Simulation summary

ωB97M-V/SMD//B3LYP-D4 with 12 explicit outer waters run on proton dissociation step [Co(C2H8N2)(H2O)4]^3+ <=> [Co(C2H8N2)(OH)(H2O)3]^2+ + H^+ in water, ligand, in any protonation state: ethylenediamine (remark: this method missed its lab check; the method's mean absolute error on like measurements is 1.6 log units) finished: acidity constant pK_a at 25 °C = 3.7, standard Gibbs free energy of reaction at 25 °C = 21.2 kJ/mol
r2SCAN meta-GGA run on cubic AlAs [F-43m], Mn_Al at the Al core of the 90° Shockley partial dislocation, Burgers vector 1/6⟨112⟩, line along ⟨110⟩, glide plane (111), core structure: glide set, with the double-period reconstruction, one defect per 16.1 Å of line (remark: this method missed its lab check in Si; includes the potential of a charged line, which depends on the cell) finished: binding energy to the dislocation (positive = attractive) for a mid-gap Fermi level, charge state +1 at the core and -1 in the bulk = 0.70 eV, binding energy to the dislocation in charge state +1 (positive = attractive) = 2.08 eV, binding energy to the dislocation in charge state -1 (positive = attractive) = 0.07 eV
r²SCAN-D4//ωB97X-D3(BJ) run on the reactant complex of the gas-phase oxygen transfer Ru(CO)3 + N2O → RuO(CO)3 + N2, singlet (remark: not checked against measurements) finished: enthalpy change from the free reactants at 298 K = -94.5 kJ/mol
HSE06 on r²SCAN geometries run on a-In-Zn-O (cation ratio In:Zn = 1:5), Zn atom (bonded to 4 O; 3.19 Å from the defect) at an O vacancy (charge 0; the missing O was bonded to 4 Zn; nearest metals Zn at 1.7 Å, Zn at 1.8 Å, Zn at 1.9 Å, Zn at 2.1 Å and Zn at 3.2 Å) (remark: such values missed their lab check; a learned potential made the glass; it may ionize in a larger cell) finished: ⁶⁷Zn NQCC (C_Q) = 12.0 MHz
PBEsol on r²SCAN geometries run on tetragonal Al3Ru2 [I4/mmm], palladium incorporated on the aluminum sublattice, most favorable crystallographically distinct site, rich conditions limited only by the pure elements or spontaneous vacancies, no other intermetallics or compounds included (remark: not checked against measurements) finished: solution energy of Pd under Ru-rich conditions, relative to bulk Pd = 0.41 eV, solution energy of Pd under Al-rich conditions, relative to bulk Pd = 1.53 eV
LAK on r²SCAN geometries run on a-In-Zn-O (cation ratio In:Zn = 2:1), In atom (bonded to 6 O at 2.10 to 2.23 Å), pristine, quenched model 3 (remark: such values missed their lab check, which had only other elements; a learned potential made the glass) finished: quadrupole coupling constant C_Q of ¹¹⁵In = 170 MHz
BEEF-vdW on rev-vdW-DF2 geometries run on unfunctionalized RuAl(110), ordered monolayer of the thiol C2H6S (R-SH → RS* + ½ H2, R = ethyl), surface density 5.32 molecules per nm², 2 in each cell (remark: this kind of calculation missed its lab check; r2SCAN+rVV10's magnetism here may be an artefact; such changes were mostly too negative) finished: work function change upon coating = -1.24 eV
r2SCAN meta-GGA run on amorphous In-Ga oxide (In:Ga = 1:1), In atom (bonded to 5 O; 3.23 Å from the defect) at an O vacancy (charge 0; the missing O was bonded to 3 In and 1 Ga; nearest metals Ga at 1.6 Å, In at 2.1 Å, In at 2.3 Å, In at 2.6 Å and In at 3.2 Å) (remark: such values missed their lab check, which had only other elements; a learned potential made the glass) finished: quadrupole coupling constant C_Q of ¹¹⁵In = 192 MHz, EFG asymmetry parameter η = 0.47
harmonic transition-state theory on RPBE//rev-vdW-DF2 run on reaction Ir(C2H4)2(acac)* + O* → Ir(CH3C(O)CHC(CH2)O)(C2H4)2* + OH* on Ir(100), acac: acetylacetonate (remark: a bond is so stretched that an adsorbate may be little more than its pieces) finished: log10(k_rev/s⁻¹) at 300 °C, per site at unit coverages = -4.1
binary-encounter-Bethe (BEB) theory on G0W0 levels//ωB97X-D3(BJ) run on gaseous InH3(NMe3), name: trihydrido(trimethylamine)indium (remark: not checked against measurements) finished: incident electron energy at maximum ionization cross section = 74 eV
r2SCAN meta-GGA run on an extra B atom in amorphous W50Si20N30, relaxed from the largest voids, mean over sites (remark: a learned potential made the glass) finished: net Bader charge on B at the saddle point of the lowest-barrier jump = -0.37 e, volume of the Bader basin of B at the easiest hop's saddle = 9.3 Å^3, magnetic moment of B at the saddle point of the lowest-barrier hop = 0 μ_B, nearest-neighbor distance of B at the saddle point of the lowest-barrier hop = 1.79 Å
r2SCAN meta-GGA run on amorphous InGaZnO_x (In/Ga/Zn molar ratio 2/3/1), O atom (bonded to 2 Ga and 2 Zn; to 1 In, 2 Ga and 1 Zn without the defect; 1.84 Å from the defect) at an O vacancy with one H 3.9 Å away (charge -1; as H on metal; the missing O was bonded to 1 In, 2 Ga and 1 Zn; the metals nearest to the vacant site are Zn at 1.5 Å, Ga at 1.8 Å, Ga at 2.1 Å, Zn at 2.6 Å and In at 3.6 Å) (remark: not checked against measurements; a learned potential made the glass; metals trap two of the electrons, and in HSE06 such forms are almost never as stable as charge +1; without the cell's charged background, about 0.2 eV higher per unit of positive charge; with the core hole its sign may differ) finished: initial-state O 1s core-level binding energy shift relative to the O average in the defect-free film = 0.10 eV, ΔEB(O 1s, initial state) with respect to the same site in the defect-free cell = 0.01 eV
HSE06 hybrid DFT run on cubic Y2O3 [Ia-3], Fe on Y's site, in its lowest form at each charge (remark: the supercell may bias an open shell's anisotropy; not checked against measurements) finished: Fermi level above EV at which the stable charge state changes between 0 and -1, for a hydrostatic volume change of -1.5% = 3.440 eV, Fermi level above EV at which the stable charge state changes between 0 and -1, for a hydrostatic volume change of +1.5% = 3.234 eV, ε(0/-1) − E_VBM at -2% (001) biaxial strain, lowest-energy orientation = 3.411 eV, ε(0/-1) − E_VBM at +2% (001) biaxial strain, lowest-energy orientation = 3.107 eV, defect level E(0/-1) − Ev in the most stable orientation, uniaxially stressed along [110] to -1% strain = 3.356 eV, defect level E(0/-1) − Ev in the most stable orientation, uniaxially stressed along [110] to +1% strain = 3.295 eV
rev-vdW-DF2 run on decomposition of HCOOH* into CHOH* and O* over Rh(111) with MeCp preadsorbed at 1.9 × 10¹⁴ cm⁻², periodic surface cell of 1.57 square nanometres (remark: this method missed its lab check on clean surfaces' barriers; the clean surface's cell may differ in width) finished: ΔΔE_TS (covered − clean, each vs. gas phase) = 0.01 eV
HISS run on an O vacancy near the interface of amorphous HfO2 on amorphous In2O3, 2.0 Å into the amorphous HfO2 from interface 1, at a site bonded to 3 Hf + 1 In, Fermi level at the VBM of amorphous In2O3, against O2 molecules (remark: one site in one model; a lower state of another sort isn't counted; not converged with the cell's size; a lower structure may be missing; not checked against measurements) finished: E_form(q = +2) = -2.62 eV
r²SCAN+rVV10 run on initially bare Au(100), after adsorbing 17.8 H per nm², 1.34 nm² cell (remark: a rebuilt layer, which a real surface needn't reach) finished: mean atoms-in-molecules (AIM) charge by Bader partitioning for added H with Au coordination number 2 = -0.06 e, mean H-Au bond distance for added H coordinated to 2 Au = 1.751 Å